Co<sub>3</sub>Cu, slab model of the (11-20) surface, thickness ≈ 7 Å, indexed as {110} in the underlying cubic cell | BEEF-vdW | average DOS within approximately ±0.2 eV of the Fermi level 1.007 states/eV per atom | spin polarization near E<sub>F</sub> -69.91 % | largest atomic spin magnetic moment 1.805 μB
Zr<sub>2</sub>TiIr<sub>2</sub>In<sub>3</sub> in Amm2 | MACE-MPA-0 (machine-learned potential) | bulk modulus B 127 GPa